Computed values

[r²SCAN+rVV10] Mo(110) clean surface, reaction HfCl4 → HfCl3* + Cl* (dissociative adsorption), periodic surface cell, 1.12 nm²: ZPE correction to the activation barrier, relative to the adsorbed state = 0.00 eV, zero-point energy correction to the transition-state energy relative to the separated reactants = 0.01 eV, change in zero-point energy on adsorption, before reaction = 0.02 eV, zero-point correction to ΔE_rxn, from the separated reactants to the product = 0.01 eV
[r²SCAN+rVV10] α-cristobalite SiO2(101) with single silanols (one OH per surface Si) at 4.9 per nm², reaction Mg-O-H* + HfCl4 → Mg-O-HfCl3* + HCl (next cycle's ligand exchange; following O-H* + MgCp2 → O-Mg(C5H5)* + CpH and then O-Mg(C5H5)* + H2O → O-Mg(OH)* + CpH; the grafted Mg is bonded to two O and one OH of the surface), periodic surface cell, 1.63 nm² (remark: other bonds change too; the reference surface relaxed to a lower form): ZPE correction to the activation barrier, relative to the adsorbed state = -0.10 eV, zero-point energy correction to the transition-state energy relative to the separated reactants = -0.14 eV, change in zero-point energy on adsorption, before reaction = -0.05 eV, zero-point correction to ΔE_rxn, from the separated reactants to the separated products = -0.19 eV
[r²SCAN+rVV10] Si(110) with a monolayer of F (one on each outermost Si atom), etch step (*Si)(*SiF)2SiF + H2O(g) → (*Si)(*SiF)SiF(OH) + *SiHF (H2O breaking the Si-Si chain bond), supercell cross-section 1.25 nm²: zero-point energy correction to the barrier relative to the adsorbed reactant = -0.15 eV, ZPE correction to the transition-state energy relative to the separated reactants = -0.08 eV, change in zero-point energy upon adsorption, before reaction = 0.07 eV, zero-point vibrational energy (ZPVE) contribution to the reaction energy from isolated reactants to product = 0.03 eV
[r²SCAN+rVV10] Re(0001) with 1.0×10¹⁴ O/cm² on its terrace, etch step *ReO2 + *O → ReO3(g) (the Re is an adatom, and takes O from the terrace), 1.05 nm^2 surface supercell: zero-point correction to the activation barrier = -0.03 eV
[r²SCAN+rVV10] bare TiN(100), etch step *NH2 + *NH → *N + NH3(g) (NH3 forming from NH2 and a neighbouring NH; once the site has reacted with 3 HCl), 1.16 nm² cell (remark: its electronic state is in doubt; the initial surface may have a lower form; the saddle covers only a later part of the step): ZPE correction to Ea, referenced to the start of the path = -0.09 eV
[r²SCAN+rVV10] OH-terminated amorphous InGaZnO4 (6.9 OH/nm²), reaction O-H* + O-Hf(NMe2)3* → (O)2Hf(NMe2)2* + HNMe2 (later ligand exchange; following O-H* + Hf(NMe2)4 → O-Hf(NMe2)3* + HNMe2; the grafted Hf is bonded to one O and one OH of the surface), periodic surface cell, 1.16 nm² (remark: one patch of a glass that a learned potential made): zero-point correction to the activation barrier (from an intermediate) = 0.01 eV
[r²SCAN+rVV10] H-passivated Si(001)-(2×1) with one Ge atom immediately below the reaction site, reaction SiCl2(g) + H* → SiHCl2* (insertion in a surface bond) at a surface Si atom, periodic surface cell, 2.36 nm²: ZPE correction to the activation barrier, relative to the adsorbed state = -0.02 eV, zero-point energy correction to the transition-state energy relative to the separated reactants = 0.00 eV, change in zero-point energy on adsorption, before reaction = 0.01 eV, zero-point correction to ΔE_rxn, from the separated reactants to the product = 0.07 eV
[r²SCAN+rVV10] a-HfO2 with an areal fluorine density of 6.7×10¹⁴ cm⁻², ligand transfer F* + HCOOH → HCOO* + HF, which hands HCOO to a top Hf atom (originally bonded to 5 F and 1 O), 1.19 nm^2 surface supercell (remark: one patch of a glass that a learned potential made; the surface is metastable, as it has a lower form): ZPE correction to the activation energy from the adsorbed state = -0.09 eV, zero-point energy correction to the transition-state energy, relative to the separated reactants = -0.02 eV, ZPVE correction to the adsorption energy before reaction = 0.08 eV, change in zero-point energy from the separated reactants to the separated products = -0.07 eV
[r²SCAN+rVV10] β-Si3N4(0001) with surface group densities of 6.0 nm⁻² for NH2 and 6.0 nm⁻² for NH, etch step (*N)2SiF2 + HCOOH(g) → (*N)SiF2(OCHO) + *NH (HCOOH breaking the Si-N back bond; once the site has reacted with 1 HF; the site also has a dative bond to *NH2), supercell cross-section 1.50 nm²: zero-point energy correction to the barrier relative to the adsorbed reactant = 0.04 eV, ZPE correction to the transition-state energy relative to the separated reactants = 0.08 eV, change in zero-point energy upon adsorption, before reaction = 0.04 eV
[r²SCAN+rVV10] (010) YF3, ligand transfer F* + Hacac → acac* + HF, which hands acac to a top Y atom (originally bonded to 8 F), 1.66 nm^2 surface supercell: ZPE correction to the activation energy from the adsorbed state = -0.05 eV, zero-point energy correction to the transition-state energy, relative to the separated reactants = 0.01 eV, ZPVE correction to the adsorption energy before reaction = 0.06 eV, change in zero-point energy from the separated reactants to the separated products = -0.05 eV
[r²SCAN+rVV10] hydrogen-covered Si(001)-(2×1) surface, apart from the reaction site, with one gallium atom directly underneath that site, reaction Ge2H6(g) → GeH3* + GeH3* (dissociative adsorption) at the two atoms of one dimer (bare Si and bare Si), periodic surface cell, 2.36 nm²: ZPE correction to the activation barrier, relative to the adsorbed state = -0.08 eV, zero-point energy correction to the transition-state energy relative to the separated reactants = -0.07 eV, change in zero-point energy on adsorption, before reaction = 0.01 eV
[r²SCAN+rVV10] clean Si(001)-2×1 having a lone carbon atom in the subsurface position just under the site, reaction SiH2Cl2(g) → SiHCl2* + H* (dissociative adsorption) at the two atoms of one dimer (bare Si and bare Si), periodic surface cell, 2.36 nm²: ZPE correction to the activation barrier, relative to the adsorbed state = -0.01 eV, zero-point energy correction to the transition-state energy relative to the separated reactants = -0.01 eV, change in zero-point energy on adsorption, before reaction = 0.00 eV, zero-point correction to ΔE_rxn, from the separated reactants to the product = 0.03 eV
[r²SCAN+rVV10] α-AlF3(01-12) at its sixfold-coordinated site, ligand transfer F* + SiCl4 → Cl* + SiFCl3, which hands Cl to a top Al atom (originally bonded to 6 F; already with 1 Cl in place of as many F), 1.92 nm^2 surface supercell: ZPE correction to the activation energy from the adsorbed state = -0.01 eV, zero-point energy correction to the transition-state energy, relative to the separated reactants = 0.01 eV, ZPVE correction to the adsorption energy before reaction = 0.02 eV
[r²SCAN+rVV10] strained H/GaN(0001) (ε∥ = −1.5%, H-covered away from the active site), reaction NH2* + H* → NH3(g) (recombinative desorption) at two neighbouring top atoms (Ga-NH2 and Ga-H), 75% H coverage of the top-layer atoms, lateral cell area 1.02 nm² (remark: the surface rearranged as it relaxed): zero-point correction to the activation barrier = -0.09 eV, zero-point energy correction to the reaction energy to the separated products = -0.04 eV
[r²SCAN+rVV10] Ge0.875Sn0.125(001)-(2×1) with H background coverage around the reaction site, fully strained to Ge (−1.9%), reaction Ge2H6(g) → GeH3* + GeH3* (dissociative adsorption) at the two atoms of one dimer (bare Ge and bare Ge), periodic surface cell, 2.56 nm² (remark: one random arrangement of the alloy): ZPE correction to the activation barrier, relative to the adsorbed state = 0.01 eV, zero-point energy correction to the transition-state energy relative to the separated reactants = 0.02 eV, change in zero-point energy on adsorption, before reaction = 0.01 eV, zero-point correction to ΔE_rxn, from the separated reactants to the product = 0.02 eV
[r²SCAN+rVV10] (110) face of rutile TiO2 without adsorbates, etch step COF2(g) → COF (on 1 O) + F (on 1 Ti) (COF2 breaking its C-F bond), 1.15 nm^2 surface supercell (remark: sensitive to the slab's thickness): ZPE correction to the activation energy from the adsorbed state = -0.06 eV, zero-point energy correction to the transition-state energy, relative to the separated reactants = -0.01 eV, ZPVE correction to the adsorption energy before reaction = 0.04 eV, change in zero-point energy from the separated reactants to the product = 0.03 eV
[r²SCAN+rVV10] F/Ge(100)-(2×1) with F-Ge-Ge-F dimers, etch step (*Ge)GeF3 + HF(g) → *GeH + GeF4(g) (HF breaking the last Ge-Ge back bond; once the site has reacted with 2 F2), supercell cross-section 1.28 nm²: zero-point energy correction to the barrier relative to the adsorbed reactant = -0.13 eV, ZPE correction to the transition-state energy relative to the separated reactants = -0.06 eV, change in zero-point energy upon adsorption, before reaction = 0.07 eV
[r²SCAN+rVV10] AlN(0001)-(2×2):H with N adatoms, reaction SiH4(g) + H* → SiH3* + H2(g) (exchange with a surface group; the molecule's H atom bonds to the surface group's H atom, and the rest of the molecule stays on the surface) at a surface N adatom, periodic surface cell, 1.00 nm²: ZPE correction to the activation barrier, relative to the adsorbed state = -0.08 eV, zero-point energy correction to the transition-state energy relative to the separated reactants = -0.04 eV, change in zero-point energy on adsorption, before reaction = 0.04 eV
[r²SCAN+rVV10] AlOF (amorphous), ligand transfer F* + SiCl2(CH3)2 → Cl* + SiFCl(CH3)2, which hands Cl to a top Al atom (originally bonded to 4 F and 2 O), 1.39 nm^2 surface supercell (remark: one site of one small amorphous model; the starting site has a lower form): ZPE correction to the activation energy from the adsorbed state = -0.02 eV, zero-point energy correction to the transition-state energy, relative to the separated reactants = -0.02 eV, ZPVE correction to the adsorption energy before reaction = 0 eV, change in zero-point energy from the separated reactants to the separated products = 0.00 eV
[r²SCAN+rVV10] hydrogen-covered Si(001)-(2×1) surface, apart from the reaction site, with one antimony atom directly underneath that site, reaction Ge2H6(g) → GeH3* + GeH3* (dissociative adsorption) at the two atoms of one dimer (bare Si and bare Si), periodic surface cell, 2.36 nm²: ZPE correction to the activation barrier, relative to the adsorbed state = -0.07 eV, zero-point energy correction to the transition-state energy relative to the separated reactants = -0.05 eV, change in zero-point energy on adsorption, before reaction = 0.02 eV, zero-point correction to ΔE_rxn, from the separated reactants to the product = 0.03 eV
[r²SCAN+rVV10] fluorinated α-Al2O3(0001), with 15.3 F per nm², ligand transfer F* + Hacac → acac* + HF, which hands acac to a top Al atom (originally bonded to 3 O and 3 F), 1.37 nm² cell (remark: the saddle may be that of another motion): ZPE correction to the activation energy from the adsorbed state = -0.05 eV, zero-point energy correction to the transition-state energy, relative to the separated reactants = -0.05 eV
[r²SCAN+rVV10] hydroxylated monoclinic ZrO2(-111), with 4.5 bridging OH per nm², reaction O-H* + WF6 → O-WF5* + HF (first ligand exchange), 1.33 nm² cell (remark: other bonds change too): zero-point correction to the activation barrier (from the start of the path) = -0.11 eV, zero-point energy correction to the transition-state energy relative to the separated reactants = -0.05 eV, zero-point vibrational energy (ZPVE) correction to the energy of reaction, from separated reactants to separated products = -0.06 eV
[r²SCAN+rVV10] (0001) LaF3, ligand transfer F* + SiCl4 → Cl* + SiFCl3, which hands Cl to a top La atom (originally bonded to 9 F), 1.33 nm^2 surface supercell (remark: other bonds change too): ZPE correction to the activation energy from the adsorbed state = 0.00 eV, zero-point energy correction to the transition-state energy, relative to the separated reactants = 0.03 eV, ZPVE correction to the adsorption energy before reaction = 0.03 eV, change in zero-point energy from the separated reactants to the separated products = 0.02 eV
[r²SCAN+rVV10] RuAl(110) with 6.0 Cl per nm² on its terrace, etch step *AlCl + *Cl → AlCl2(g) (the Al is an adatom, and takes Cl from the terrace), 1.00 nm² cell (remark: its electronic state is in doubt; r2SCAN+rVV10's magnetism here may be an artefact): zero-point correction to the activation barrier = -0.02 eV
[r²SCAN+rVV10] amorphous Si2N2O with 1.7 × 10¹⁴ NH2/cm², 3.4 × 10¹⁴ OH/cm² and 3.4 × 10¹⁴ NH/cm², etch step (*NH)2(*O)SiF + HF(g) + H2O(g) → (*NH)2SiF2 + *OH + H2O(g) (HF breaking the Si-O back bond, with H2O as the proton's relay), starting coordination of the Si site: 1 F at 1.59 Å + 1 O at 1.64 Å + 2 N at 1.69, 1.71 Å, scissile bond 1.64 Å, A_cell = 1.18 nm² (remark: one patch of a glass that a learned potential made; one site of one small amorphous model; the surface is metastable, as it has a lower form): zero-point energy correction to the barrier relative to the adsorbed reactant = -0.01 eV, ZPE correction to the transition-state energy relative to the separated reactants = 0.18 eV, ZPE correction to the coadsorption energy of both molecules before reaction = 0.19 eV
[r²SCAN+rVV10] clean GaAs(001)-β2(2×4), reaction Ga(C2H5)3(g) → Ga(C2H5)2* + C2H5* (dissociative adsorption) at the two atoms of one dimer (bare As and bare As), the dimer is a top one, 2.55 nm² cell: ZPE correction to the activation barrier, relative to the adsorbed state = -0.01 eV, zero-point energy correction to the transition-state energy relative to the separated reactants = -0.01 eV, change in zero-point energy on adsorption, before reaction = 0.01 eV, zero-point correction to ΔE_rxn, from the separated reactants to the product = 0.05 eV
[r²SCAN+rVV10] Pt(111) with 0.9×10¹⁴ Br/cm² on its terrace, etch step *PtBr + *Br → PtBr2(g) (the Pt is an adatom, and takes Br from the terrace), 1.07 nm^2 surface supercell (remark: its electronic state is in doubt): zero-point correction to the activation barrier = -0.01 eV
[r²SCAN+rVV10] clean silicon (001) 2×1 surface with one phosphorus atom in the nearest like top-layer site not bonded to the site, reaction Si2H6(g) → Si2H5* + H* (dissociative adsorption) at the two atoms of one dimer (bare Si and bare Si), periodic surface cell, 2.36 nm²: ZPE correction to the activation barrier, relative to the adsorbed state = -0.02 eV, zero-point energy correction to the transition-state energy relative to the separated reactants = 0.00 eV, change in zero-point energy on adsorption, before reaction = 0.02 eV, zero-point correction to ΔE_rxn, from the separated reactants to the product = 0.04 eV
[r²SCAN+rVV10] (111) CaF2, ligand transfer F* + Si(CH3)4 → CH3* + SiF(CH3)3, which hands CH3 to a top Ca atom (originally bonded to 7 F), 1.52 nm^2 surface supercell: ZPE correction to the activation energy from the adsorbed state = -0.05 eV, zero-point energy correction to the transition-state energy, relative to the separated reactants = -0.05 eV, ZPVE correction to the adsorption energy before reaction = 0.01 eV, change in zero-point energy from the separated reactants to the separated products = -0.08 eV
[r²SCAN+rVV10] SrTiO3(001) (tetragonal phase, TiO2 termination, no adsorbates), etch step NF3(g) → F (on 1 Ti) + NF2 (on 1 Ti), where the NF2 is held only through its F, with no bond from its N to the surface (NF3 breaking its N-F bond), 1.21 nm^2 surface supercell: ZPE correction to the activation energy from the adsorbed state = -0.07 eV, zero-point energy correction to the transition-state energy, relative to the separated reactants = -0.03 eV, ZPVE correction to the adsorption energy before reaction = 0.04 eV
[r²SCAN+rVV10] Au(111) with 0.9×10¹⁴ Br/cm² on its terrace, etch step *Au + *Br → AuBr(g) (the Au is an adatom, and takes Br from the terrace), 1.16 nm^2 surface supercell (remark: another form of the site takes a further ligand with no barrier; the saddle may be that of another motion): zero-point correction to the activation barrier = 0.00 eV
[r²SCAN+rVV10] β-ZrF4(100) slab, ligand transfer F* + AlCl(CH3)2 → Cl* + AlF(CH3)2, which hands Cl to a top Zr atom (originally bonded to 6 F; already with 1 Cl in place of as many F), 1.54 nm^2 surface supercell: ZPE correction to the activation energy from the adsorbed state = 0.00 eV, zero-point energy correction to the transition-state energy, relative to the separated reactants = 0.06 eV, ZPVE correction to the adsorption energy before reaction = 0.07 eV, change in zero-point energy from the separated reactants to the separated products = 0.00 eV